formula	space group	case	theory	DOS within ~0.2 eV of EF [states/eV per atom]
Ba4PtP	-	(001) film, about 10 Å thick (on the ordered crystal's own axes)	GGA-PBEsol	0.947
Ca2Cu2Sn(100)	C2/c, no. 15	14.1 Å thick layer	HSE	0.355